Task: estimate the hybrid DFT (HSE06) result for Mo5Ge3 [I4/mcm, tetragonal].
Answer: density of states within about 0.4 eV of the Fermi energy 0.496 states/eV per atom

Q: What does DFT-LDA give for Ni5CoFe6 [P2/m, monoclinic]?
A: The density of states within about 0.4 eV of the Fermi energy is 1.027 states/eV per atom, the DOS spin polarization near EF is -15.12 % and the maximum atom-resolved spin moment is 2.473 Bohr magnetons.

Task: estimate the DFT (PBEsol) result for Ni4Zr3Si3Ge [Imm2, orthorhombic] (-3% (001) biaxial strain, out-of-plane dimension fixed).
Answer: density of states within about 0.4 eV of the Fermi energy 0.380 states/eV per atom, energy difference ΔE with respect to the unstrained lattice 38.75 meV/atom and mean in-plane normal stress in the tension-positive convention -15.46 GPa

Q: What does r²SCAN+rVV10 give for C14 Cr2Ti [P63/mmc, hexagonal]?
A: The density of states within about 0.4 eV of the Fermi energy is 0.670 states/eV per atom.

Q: What does hybrid DFT (HSE06) give for BaIn [Pm-3m]?
A: The density of states within about 0.4 eV of the Fermi energy is 0.643 states/eV per atom and the total-energy difference E − E_P-1 is 57.78 meV/atom.

Task: estimate the DFT (PBEsol) result for AlMo4W2Ti [R3m, rhombohedral] (under uniaxial strain of -2% in the [0001] direction).
Answer: density of states within about 0.4 eV of the Fermi energy 0.802 states/eV per atom, energy difference ΔE with respect to the unstrained lattice 5.694 meV/atom and uniaxial stress (+ tensile, − compressive) -5.923 GPa

Task: estimate the r²SCAN+D3(BJ) result for ScICl [P-1, triclinic] (remark: doubtful: a label or description may not fit the structure that was computed).
Answer: density of states within about 0.4 eV of the Fermi energy 0.736 states/eV per atom

Task: estimate the GAM result for AlPu3 [P4mm, tetragonal].
Answer: density of states within about 0.4 eV of the Fermi energy 2.339 states/eV per atom and maximum atom-resolved spin moment 4.896 Bohr magnetons

Task: estimate the DFT (PBEsol) result for MnCo3Ga2 [P-3m1].
Answer: density of states within about 0.4 eV of the Fermi energy 0.666 states/eV per atom, DOS spin polarization near EF 40.51 % and maximum atom-resolved spin moment 2.695 Bohr magnetons

Task: estimate the DFT (r2SCAN) result for V4O9 [Pnma, orthorhombic] (under uniaxial strain of +1.5% in the [010] direction) (remark: doubtful: the average over energy may be far from the value at the Fermi level itself, and can even change the other way).
Answer: density of states within about 0.4 eV of the Fermi energy 0.182 states/eV per atom

Q: What does TASK give for AlGa6N2Sb5 [Cm, monoclinic]?
A: The density of states within about 0.4 eV of the Fermi energy is 0.068 states/eV per atom.

Q: What does DFT (PBEsol) give for Co2USi2 [Fmmm, orthorhombic] (+3% (001) biaxial strain, out-of-plane dimension fixed)?
A: The density of states within about 0.4 eV of the Fermi energy is 1.596 states/eV per atom, the DOS spin polarization near EF is 10.56 %, the maximum atom-resolved spin moment is 1.508 Bohr magnetons, the energy difference ΔE with respect to the unstrained lattice is 21.80 meV/atom and the mean in-plane normal stress in the tension-positive convention is 7.981 GPa.

Q: What does TASK give for Ru3PdCo12 [P-6m2, hexagonal]?
A: The density of states within about 0.4 eV of the Fermi energy is 0.865 states/eV per atom, the DOS spin polarization near EF is -45.09 % and the maximum atom-resolved spin moment is 1.932 Bohr magnetons.

Q: What does DFT-LDA give for InAu3Sb2 [Cmcm, orthorhombic] (under uniaxial strain of +2% in the [100] direction)?
A: The density of states within about 0.4 eV of the Fermi energy is 0.371 states/eV per atom.

Task: estimate the DFT (r2SCAN) result for SnMn2YSi [I4mm, tetragonal].
Answer: density of states within about 0.4 eV of the Fermi energy 0.503 states/eV per atom and maximum atom-resolved spin moment 2.609 Bohr magnetons

Task: estimate the WC result for InGaFe [Pmmm, orthorhombic] (moments aligned ferromagnetically).
Answer: density of states within about 0.4 eV of the Fermi energy 0.742 states/eV per atom, DOS spin polarization near EF -27.18 % and maximum atom-resolved spin moment 0.820 Bohr magnetons